{"compound": "amorphous multicomponent oxide with In, Ga and Zn cations in a mole ratio of 2:1:2", "system": "O atom (bonded to 1 In, 1 Ga and 2 Zn; 2.44 Å from the defect) at interstitial H (charge -1; as H on metal; nearest metals Ga at 1.7 Å, Ga at 1.8 Å, In at 2.7 Å, Zn at 3.0 Å and Ga at 3.3 Å)", "method": "HSE06 on r²SCAN geometries", "remark": "such values missed their lab check; a learned potential made the glass; usually not the lowest form at this charge", "C_Q(¹⁷O) [MHz]": -2.59}
{"compound": "adsorbate-free Ru(0001)", "system": "Ta atom (in C8H24N4Ta; bonded to 4 N, and to 3 Ru of the surface) of the adsorbed product of the step Ta(NMe2)5 → Ta(NMe2)4* + NMe2*, surface coverage 0.99 nm⁻²", "method": "PBEsol ΔSCF on r²SCAN+rVV10 geometries", "remark": "its lab check passed, but had no case like this; its calibration, in a metal, may not carry over; the product may have lower forms; less sure for a transition metal in a compound", "Ta 4f7/2 core-level binding energy relative to EF (calibrated against one experimental peak) [eV]": 23.66}
{"compound": "amorphous HfO2 on amorphous InGaZnO4", "system": "O atom (bonded to 3 Hf at 1.97 to 2.26 Å; 5.7 Å into the amorphous HfO2 from the interface) in a stack", "method": "PBEsol ΔSCF on HSE06 geometries", "remark": "atoms' shifts narrowly missed their lab check; one small model of the interface; the band offset between the layers probably has the wrong sign", "O 1s binding energy shift relative to the average inside the amorphous InGaZnO4 [eV]": -0.92, "ΔEB(O 1s, initial state) relative to the amorphous InGaZnO4 interior mean [eV]": -1.00, "O 1s final-state shift vs. the mean BE inside the a-InGaZnO4 layer [eV]": 0.08}
{"compound": "amorphous ternary oxide containing indium and gallium in a mole ratio of 1 to 5", "system": "O atom (bonded to 4 Ga; to 3 Ga without the defect; 4.00 Å from the defect) at an O vacancy holding one H (charge -1; as H on metal; the missing O was bonded to 3 Ga; nearest metals Ga at 1.6 Å, In at 1.8 Å, Ga at 2.1 Å, Ga at 3.1 Å and Ga at 3.4 Å)", "method": "HSE06 on r²SCAN geometries", "remark": "such values missed their lab check; a learned potential made the glass; metals trap two of the electrons, and in HSE06 such forms are almost never as stable as charge +1; the sign means little, as η is near 1", "C_Q(¹⁷O) [MHz]": 1.52}
{"compound": "Al(CH3)3Cl* → Al(CH3)3* + Cl* on Al/Ir-terminated IrAl(110)", "method": "harmonic transition-state theory on rev-vdW-DF2", "remark": "this method missed its lab check on barriers; a bond is so stretched that an adsorbate may be little more than its pieces; further bonds break past the saddle", "lg(k_rev/s⁻¹) at 300 °C, site-normalised, unit coverages": 5.5}
{"compound": "H2SO4-promoted Si–N hydrolysis of the silicon nitride model cluster Si(NH2)2(OH)-NHSiH3 in water", "system": "associative route in 1 M pre-associated etchant with 3 extra explicit solvent waters", "method": "r²SCAN-D4/SMD//B3LYP-D4", "remark": "this method missed its lab check; probably overstates the barrier, as another protonated group would leave first; ωB97M-V's Si-N barriers are far below those from measured etch rates", "Δ‡G at 25 °C (greatest increase from the reactants or any preceding local minimum) [kJ mol⁻¹]": 42.7, "log10 of the Eyring rate constant per bond (s⁻¹) at 25 °C and 1 M preassociated etchant": 5.3}
{"compound": "the reaction SiClI3* → SiClI2* + I* on Si-terminated hexagonal MoSi2(10-11)", "method": "harmonic transition-state theory on RPBE//rev-vdW-DF2", "remark": "the saddle has no imaginary mode on a rigid slab; the reactant is unbound in this method, so this means little", "log10 of the forward rate constant in s⁻¹ at 200 °C": 8.8, "log10 of the forward rate constant in s⁻¹ at 300 °C": 9.5, "log10 of the forward rate constant in s⁻¹ at 400 °C": 9.9}
{"compound": "proton bonded to O at the 180° domain wall on (100) in polar orthorhombic (Pca2₁) HfO2", "system": "with the tetragonal pattern reversed and the polar layers in register, charge +1, defect at (0.25, 0.75, 0.25) of the non-polar parent's cell, 3-fold O site, one defect per 51 Å² of wall, wall moving with oxygen crossing the cation plane", "method": "HSE06 on r²SCAN+rVV10 geometries", "remark": "not checked against measurements", "activation energy for motion of an equal area of pristine domain wall [eV]": 0.097}
{"compound": "Heusler AlHfCu2", "method": "r2SCAN", "remark": "not checked against measurements", "λ": 0.332, "transport lambda from the Eliashberg transport spectral function, 2∫α²_trF(ω)/ω dω": 0.386, "ω_log [meV]": 12.2}
{"compound": "low-density non-crystalline InGaZnO4 (mass density 5.53 g/cm³)", "system": "In atom (with a share of the trapped electrons; neighbours O at 2.10, 2.17, 2.23 and 2.36 Å; nearest metal In at 2.80 Å; 4.63 Å from the defect) at interstitial H (charge -1; as a hydroxyl; nearest metals Ga at 2.4 Å, In at 2.6 Å, In at 2.8 Å, Ga at 2.8 Å and In at 2.8 Å)", "method": "LAK on r²SCAN geometries", "remark": "such values missed their lab check, which had only other elements; a learned potential made the glass; the structure isn't a minimum in HSE06; metals trap two of the electrons, and in HSE06 such forms are almost never as stable as charge +1; includes a lasting rearrangement of the glass; the sign means little, as η is near 1", "¹¹⁵In quadrupolar coupling constant C_Q [MHz]": -246, "η (EFG)": 0.90}
{"compound": "cristobalite-like GeSe2", "space_group": "I-42d", "system": "Sb on Ge's site", "method": "r²SCAN+rVV10 with HSE06 band edges", "remark": "this method missed its lab check", "highest thermodynamically stable charge state [e]": 1, "lowest value of q among the stable charge states [e]": -1}
{"compound": "the reaction SiHCl* → SiCl* + H* on Ni-terminated δ-Ni2Si(100) (axes b < a < c)", "method": "RPBE//rev-vdW-DF2", "remark": "not checked against measurements", "surface reaction energy ΔE, each adsorbate in its own cell [eV]": -0.11}
{"compound": "amorphous WO3 surface bearing 4.1 OH groups per square nanometer, a model of the native oxide on W metal", "system": "reaction O-H* + Ru(EtCp)(NC4H4) → O-Ru(EtCp)* + pyrrole (Ru(EtCp)(NC4H4) = (ethylcyclopentadienyl)(pyrrolyl)ruthenium), A = 1.46 nm², P = 10 Pa", "method": "transition-state theory on HSE06-D3(BJ)//r²SCAN+rVV10", "remark": "not checked against measurements; one patch of a glass that a learned potential made", "Ea,des of the gaseous product at 250 °C (Arrhenius) [eV]": 0.72, "log10(k_des/s⁻¹) of the gaseous product at 250 °C": 10.7}
{"compound": "gas-phase ion-pair formation e⁻ + Ga(NEtMe)3 → Ga(NEtMe)2⁻ + NEtMe⁺ (rearranged) + e⁻", "method": "PBE0-D3(BJ)//ωB97X-D3(BJ)", "remark": "not checked against measurements", "reaction threshold energy from thermochemistry at 0 K [eV]": 6.66}
{"compound": "wurtzite AlN with Si on 6.25% of the cation sites and compensating vacancies on 2.08% of the cation sites", "system": "stress-free, one quasi-random Al44Si3N48 cell", "method": "PBEsol", "longitudinal sound velocity v33^D [km/s]": 10.71}
{"compound": "Y- and Ta-codoped o-ZrO2 (Pca2₁), Y at 3.12% and Ta at 3.12% of the cation sublattice", "system": "no applied stress, one quasirandom Zr30YTaO64 supercell, lowest-energy route found for polarity inversion of 32 f.u., path unconstrained", "method": "HSE06 on r²SCAN+rVV10 geometries", "remark": "not checked against measurements", "polarisation switching barrier [meV per formula unit]": 33.3}